We ran r2SCAN+D3(BJ) on AsTe2 in C2/m, #12 and found that its average of the 5 shortest interatomic distances from the As site is 2.866 Å.